Formula	Space group	System	Theory	Result
Al<sub>7</sub>CuSr<sub>2</sub>	No. 139	-	DFT-r2SCAN	bulk modulus 63 GPa
AgPd<sub>14</sub>Sn	No. 123	-	DFT-r2SCAN	shear modulus of elasticity 47 GPa; elastic modulus (E) 130 GPa
3R-silver indium oxide	-	neutral vacancy on the O sublattice	DFT-r2SCAN	net magnetic moment of the vacancy supercell relative to the pristine supercell 0.00 μ_B
Ti3N	R-3c	-	DFT (LDA)	net magnetization 0.00 μB per atom
Cd(C<sub>4</sub>H<sub>4</sub>N<sub>2</sub>)(SCN)<sub>2</sub>	No. 12	-	DD-RSH-CAM with spin-orbit coupling	theoretical DD-RSH-CAM E<sub>g</sub>(min. direct) − E<sub>g</sub>(fundamental) 0.17 eV
Ti2AlO	P63/mmc	-	DFT-r2SCAN	formation enthalpy -1.60 eV/atom
Al<sub>6</sub>Co<sub>5</sub>(011) slab	No. 71	spin polarization neglected	DFT-PBEsol	E<sub>vac</sub> − E<sub>F</sub> 4.08 eV
Ca<sub>2</sub>MgP<sub>2</sub>	No. 36	-	DFT-r2SCAN	net magnetization 0.00 μB per atom